When a Cl atom (bonded to 3 Ir of the surface; one of 2 alike) of the adsorbed product of the step WCl4* → WCl3* + Cl* (earlier: WCl5 dissociates at its bond to Cl) on bare Ir(111) (coverage 0.98 per nm²) is calculated with r²SCAN on r²SCAN+rVV10 geometries (remark: the product may have lower forms), the Bader charge of Cl (ground state) is -0.36 e, the Bader charge of Cl (with the core hole, counting its charge) is 0.02 e and the adsorbate's gain of Bader electrons with the core hole (which overstates the charge transfer) is 0.70. We ran HSE06 on N on O's site next to Sb on Sn's site in rutile SnO2 in P42/mnm (in its lowest form at each charge) (remark: the supercell may bias an open shell's anisotropy; not checked against measurements) and found that its transition level above the valence band top at a hydrostatic volume change of -1.5% (+1/0) is 1.758 eV, its transition level above the valence band top at a hydrostatic volume change of +1.5% (+1/0) is 1.775 eV, its transition level above the valence band top at -2% biaxial strain in the (001) plane (+1/0) is 1.768 eV, its transition level above the valence band top at +2% biaxial strain in the (001) plane (+1/0) is 1.771 eV, its transition level above the valence band top at -1% strain under uniaxial stress along [100] (+1/0) is 1.770 eV and its transition level above the valence band top at +1% strain under uniaxial stress along [100] (+1/0) is 1.770 eV. When wurtzite Al0.75Sc0.25N with Be on 8.33% of the cation sites and O on 8.33% of the anion sites (stress-free, one quasi-random Al32Sc12Be4N44O4 cell, lowest unconstrained path found for polarization reversal in 48 formula units) is calculated with HSE06 on r²SCAN+rVV10 geometries, the computed band gap (at the transition state) is 4.13 eV. We ran rev-vdW-DF2 on HfI4 bound to the Si-terminated (210) face of HfSi (unit cell with b < c < a) (remark: this method missed its lab check on binding energies) and found that its harmonic free energy of adsorption at 10 Pa (200 °C) is -2.00 eV, its harmonic free energy of adsorption at 10 Pa (300 °C) is -1.72 eV and its harmonic free energy of adsorption at 10 Pa (400 °C) is -1.44 eV. We ran r2SCAN on substitutional Ge on the B site at the As-core 30° Shockley partial in BAs in F-43m (Burgers vector 1/6⟨112⟩, line along ⟨110⟩, glide plane (111), core structure: glide set, with its core atoms paired along the line, one defect per 13.5 Å of line) and found that its distance from Ge to its nearest atom (in the bulk, charge +1) is 2.32 Å and its Löwdin charge of Ge (in the bulk, charge +1) is 0.14 e. When an In-for-Ti substitution in TiSi in Pnma is calculated with RPBE on r²SCAN geometries (remark: not checked against measurements), the solution energy (against bulk In and bulk Ti) is 4.11 eV. We ran HSE06-D3(BJ)//r²SCAN+rVV10 on the etch step (*N)2(*NH)Si(OCH3) + HCl(g) → (*N)2(*NH)SiCl + CH3OH(g) (HCl replacing OCH3) on β-Si3N4(0001) with 6.0 NH2 and 6.0 NH per nm² (1.50 nm² cell) (remark: the saddle may be that of another motion) and found that its computed gap of the thin slab with its surface states (at the transition state) is 3.71 eV. We ran HSE06 on a Zn atom (bonded to 4 O at 1.88 to 2.13 Å; 3.4 Å from the defect's centre; 4.0 Å into the amorphous InGaZn4O7 from the interface) at N on O's site with added H (charge +5; spin moment 1 μB; 6.7 Å into the amorphous InGaZn4O7 from the interface) in a stack of all-amorphous Al2O3-on-InGaZn4O7 stack (remark: one small model of the interface; includes a wider rearrangement of the stack; an unsure alignment; atoms move off their sites) and found that its intrinsic-atomic-orbital (IAO) charge of Zn (ground state) is 1.49 e. When interstitial He in Mo3Al in Pm-3n (another low site, He next to 3 Mo and 1 Al, 1.68 Å from the nearest ideal Al site) is calculated with r2SCAN, the shortest He-Mo distance is 1.89 Å and the shortest He-Al distance is 1.94 Å. We ran harmonic transition-state theory on RPBE//rev-vdW-DF2 on Rh(acac)(CO)2(a) → Rh(CH3C(O)CHC(CH2)O)(CO)2(a) + H(a) over Rh(111) with 11.4 nm⁻² of preadsorbed Al (1.57 nm² cell, acac: acetylacetonate) (remark: the surface itself rearranges; a bond is so stretched that an adsorbate may be little more than its pieces; it may split as it lands; the layer has a lower arrangement that the search missed; the search may have missed a lower arrangement of the layer; may be too fast, as any rise to the separated fragments isn't counted; further bonds break past the saddle) and found that its log10 of the forward rate constant in s⁻¹ (200 °C) is 0.4, its log10 of the forward rate constant in s⁻¹ (300 °C) is 2.7 and its log10 of the forward rate constant in s⁻¹ (400 °C) is 4.3. When the gas-phase dissociative electron attachment e⁻ + YH(OiPr)2 → Y(OiPr)2⁻ + H is calculated with r²SCAN-D4//ωB97X-D3(BJ) (remark: not checked against measurements), the thermochemical threshold energy at 0 K is 2.14 eV. We ran LAK on r²SCAN geometries on an O atom (bonded to 4 In at 2.17 to 2.36 Å) in amorphous In-Zn mixed oxide with a molar In-to-Zn ratio of 2:1 (defect-free, quenched sample 8) (remark: such values missed their lab check; a learned potential made the glass) and found that its quadrupole coupling C_Q of ¹⁷O is 1.64 MHz. We ran r²SCAN on HSE06 geometries on a pair made of a B-for-Si substitution and a Ga-for-Si substitution in 4H-SiC (4H polytype, charge -1, spin 1/2, on the hexagonal site of Si and the hexagonal site of Si, about C1 symmetry, nucleus: C with 4 Si at 1.88 to 1.89 Å, 2.96 Å from the atom with the most spin) (remark: in a test radical the isotropic part was over 25% off the all-electron value) and found that its isotropic ¹³C hyperfine coupling a is 12.2 MHz and its axial ¹³C hyperfine coupling b (A∥ = a + 2b) is 6.86 MHz. When a Zn-for-N substitution in Ta5N6 in P63/mcm is calculated with PBEsol on r²SCAN geometries (remark: not checked against measurements), the solution energy (against bulk Zn and N2) is 3.98 eV. When a single Sn adatom at a close-packed step of Pt(100) is calculated with transition-state theory on PBEsol with r²SCAN+rVV10's prefactor (remark: the same calculation in r2SCAN+rVV10 missed its lab check on barriers; the prefactor is assumed, and may be tenfold off), the rate per path of descending the step by exchange (25 °C) is 6.6e-07 s⁻¹, the rate per path of descending the step by exchange (100 °C) is 0.0036 s⁻¹, the rate per path of descending the step by exchange (250 °C) is 65 s⁻¹ and the rate per path of descending the step by exchange (400 °C) is 15000 s⁻¹. We ran HSE06 (relaxed in HSE06) + transition-state theory with r²SCAN prefactors on an O vacancy in amorphous In-Ga-Zn oxide (In:Ga:Zn = 2:1:2) (mean over samples) (remark: a learned potential made the glass; not checked against measurements) and found that its log10 of the defect's diffusivity in cm²/s (at 100 °C, Fermi level at the conduction band minimum, with trapping at charge 0) is -20.9. We ran HISS on the Pt interstitial in alpha-Al2O3 (net spin 0 μB at charge +2 and 1 μB at charge +1) (remark: such barriers missed their lab check, and real ones can be far lower) and found that its Marcus capture barrier (electron capture at charge +2) is 0.97 eV, its classical capture barrier from the configuration-coordinate curves (hole capture at charge +1) is 1.13 eV and its Marcus capture barrier (hole capture at charge +1) is 0.71 eV. We ran optB88-vdW//rev-vdW-DF2 on the reaction (CH3)2NNH2* → N(CH3)2* + NH2* on Ru(0001) precovered with 1.9 (MeCp) per nm² (1.59 nm² cell) (remark: the same calculation in rev-vdW-DF2 missed its lab check on clean surfaces' barriers) and found that its activation barrier from the adsorbed reactant is 0.28 eV. When a C atom (in a molecule with no bond to the surface; bonded to 3 H and N; one of 6 alike) of intact adsorbed SiH(NMe2)3 on amorphous SiO2 with 4.1 OH per nm² (coverage 0.69 per nm²) is calculated with r²SCAN ΔSCF on r²SCAN+rVV10 geometries (remark: not checked against measurements; one small patch, and a learned potential made the glass; the surface is metastable, as it has a lower form), the core-level C 1s binding-energy shift (relative to C bonded to 3 H and N in gaseous SiH(NMe2)3) is -0.04 eV. We ran LAK ΔSCF on r²SCAN geometries on a Ga atom (with a share of the trapped electrons; neighbours O at 1.96, 1.97, 2.00 and 2.05 Å; nearest metal Ga at 2.50 Å; 1.79 Å from the defect) at an O vacancy (charge 0; the missing O was bonded to 3 Ga; nearest metals Ga at 1.4 Å, Ga at 1.8 Å, Ga at 2.2 Å, Ga at 3.4 Å and Ga at 3.4 Å) in amorphous In-Ga mixed oxide with a molar In-to-Ga ratio of 1:5 (remark: not checked against measurements; a learned potential made the glass) and found that its core-level Ga 2p binding-energy shift (relative to its element's mean in the defect-free film) is -0.42 eV. When gas-phase SnCl2 + (CH3)2NNH2 ⟶ Sn(CH3N(CH3)NH)Cl + HCl is calculated with CCSD(T)//ωB97X-D3(BJ), the reaction enthalpy at 298 K is 60.4 kJ/mol. We ran r2SCAN on a Zn atom (bonded to 4 O; 3.29 Å from the defect) at an O vacancy with one H 2.3 Å away (charge -1; as H on metal; the missing O was bonded to 1 Ga and 3 Zn; the metals nearest to the vacant site are Zn at 1.3 Å, Ga at 1.5 Å, Zn at 2.0 Å, Zn at 2.4 Å and Zn at 3.5 Å) in amorphous Ga-Zn mixed oxide with a molar Ga-to-Zn ratio of 1:5 (remark: such values missed their lab check; a learned potential made the glass; metals trap two of the electrons, and in HSE06 such forms are almost never as stable as charge +1) and found that its quadrupole coupling C_Q of ⁶⁷Zn is 13.3 MHz and its field-gradient asymmetry η is 0.72. When one impact of a neutral 50 eV Ar atom on Br-terminated Si(100)-(2×1) (one Br per dimer atom) (incident at 30° from the normal, on a line that passes 1.73 Å from Br 2.1 Å above the top and 1.54 Å from Si 1.2 Å below the top, slab at 0 K, depths below the host's highest atom, negative above it) is calculated with r²SCAN molecular dynamics (remark: one trajectory, not a mean), the gain in potential energy (at 27.5 fs) is 9.80 eV, the gain in potential energy (at 32.3 fs) is 4.28 eV, the gain in potential energy (at 53.1 fs) is 23.23 eV, the gain in potential energy (at 222 fs) is 28.01 eV, the gain in potential energy (at 384 fs) is 25.72 eV and the gain in potential energy (at 555 fs) is 23.12 eV. We ran HSE06 on r²SCAN geometries on an O atom (bonded to 3 In and 1 Zn; 3.52 Å from the defect) at an O vacancy (charge +2; the missing O was bonded to 1 In, 1 Ga and 1 Zn; nearest metals Zn at 2.3 Å, In at 2.4 Å, Ga at 2.6 Å, In at 3.0 Å and In at 3.2 Å) in a-InGaZnO (In:Ga:Zn = 2:3:1) (remark: such values missed their lab check; a learned potential made the glass; includes a lasting rearrangement of the glass; the sign means little, as η is near 1) and found that its quadrupole coupling C_Q of ¹⁷O is 1.74 MHz.